SiO₂ on Si₀.₇₅Ge₀.₂₅(110) pseudomorphic to Si, Si atom (bonded to 1 F at 1.62 Å and 3 Si at 2.34 to 2.37 Å; bonded to the added F; 1.0 Å into the Si0.75Ge0.25 from the interface) at a Si dangling bond (backed by three Si, a centre of the Pb family) with added F (charge 0; 0.3 Å into the Si0.75Ge0.25 from the interface) in a stack by HSE06 ΔSCF (remark: atoms' shifts narrowly missed their lab check; one small model of the interface; the frozen core made Si's shifts 12% too large in test molecules) → Si 2p binding energy shift with respect to the same atom without the defect 0.98 eV
ordered AlSb₀.₇₅As₀.₂₅ in P-43m, no. 215, substitutional Pd on the Al site, an ordered alloy by DD-RSH-CAM (remark: spin-orbit coupling matters here, and is left out; less sure for a partly filled d or f shell; a charge may not be stable) → trap level E_t − E_v (1-/2-) 1.30 eV, trap depth E_c − E_t (1-/2-) 0.17 eV
reaction Ni(Me-amd)* → Ni(CH3NC(CH3)NCH2)* + H* on Al-terminated NiAl(100), Me-amd: N,N'-dimethylacetamidinate by harmonic transition-state theory on optB88-vdW//rev-vdW-DF2 (remark: the same calculation in rev-vdW-DF2 missed its lab check on barriers; the barrier may be too low, as DFT didn't follow the whole path) → log10(k_1/s⁻¹), forward step, T = 200 °C 7.2, log10(k_1/s⁻¹), forward step, T = 300 °C 8.2, log10(k_1/s⁻¹), forward step, T = 400 °C 8.9, log10(k_rev/s⁻¹) at 300 °C, per site at unit coverages 4.7
hydroxylated hexagonal La₂O₃(0001) surface at a coverage of 10.0 OH nm⁻², O atom (in C8H20N2OTa; bonded to H and Ta; accepting an H bond from O) of the adsorbed product of the step O-Ta(NtBu)(NEt2)2* + H2O → O-Ta(NtBu)(NEt2)(OH)* + HNEt2 (earlier: Ta(NtBu)(NEt2)3 binds at O-H and loses NEt2 as HNEt2), coverage 0.83 per nm² by r2SCAN ΔSCF on r2SCAN+rVV10 geometries (remark: its lab check passed, but had no case like this; one of several forms of this termination; the surface is metastable, as it has a lower form; the substrate's O line converged slowly; the product may have lower forms) → O 1s CLS in the initial-state approximation, relative to the substrate peak 1.77 eV
free-standing (101) slab of polar orthorhombic (Pca21) Hf₀.₅Zr₀.₅O₂ with 8 cation layers, polar axis c, Hf and Zr in alternate planes, with 1 × (O replaced by N on the positive face and H⁺ added on the negative face) per 37 Å² cell by HSE06 on r2SCAN+rVV10 geometries (remark: not checked against measurements; the bare film is only metastable) → ΔE_rxn per surface charge pair for bare slab + NH₃ → modified slab + H₂O 0.203 eV
4H-silicon carbide, B–Al defect pair (B_{C}–Al_{Si}), 4H polytype, charge -1, spin 1/2, on the hexagonal site of Si and the quasi-cubic site of C, about Cs symmetry, nucleus: Al with 3 C at 1.96 Å and 1 B at 2.12 Å, part of the defect, 2.12 Å from the atom with the most spin by DD-PBE0 on HSE06 geometries → e²qQ/h of ²⁷Al 10.4 MHz, Voronoi spin population of the atom 0.141 electrons
(Mg, Si)-codoped w-Al₀.₆₇Sc₀.₃₃N with Mg on 8.33% and Si on 8.33% of cation sites, stress-free, one quasi-random Al24Sc16Si4Mg4N48 cell, uniform polarization reversal through the layered hexagonal structure by r2SCAN+rVV10 → V/N_cation at the transition state 22.06 Å³, (c/a)_TS 1.276, computed bandgap (at the transition state) 1.96 eV
amorphous indium gallium zinc oxide with an atomic ratio of In:Ga:Zn = 1:1:4, Zn atom (bonded to 4 O at 1.90 to 2.09 Å), defect-free, quenched sample 5 by r2SCAN with semicore states (remark: such values missed their lab check; a learned potential made the glass) → ⁶⁷Zn quadrupole coupling C_Q (eQV_zz/h) 43.2 MHz